First-principles data

According to RPBE on rescaled rev-vdW-DF2 geometries, Si/Ti-terminated C54-TiSi<sub>2</sub>(131) with one Si atom 0.5 Å below the surface replaced by Pt (axes chosen so that a < b < c) (remark: the same calculation in rev-vdW-DF2 missed its lab check on pure metals) has a ΔE<sub>sub</sub> (Pt from Pt(s), Si to Si(s)) of -0.59 eV and an energy change on moving the impurity to this site from an equivalent site 4.6 Å below the surface of -1.27 eV.

According to BEEF-vdW on rescaled rev-vdW-DF2 geometries, a single Hf dopant replacing a host atom 4.6 Å under the Ru(10-10) surface (remark: the same calculation in rev-vdW-DF2 missed its lab check on pure metals) has a ΔE<sub>sub</sub> (Hf from Hf(s), Ru to Ru(s)) of -0.76 eV.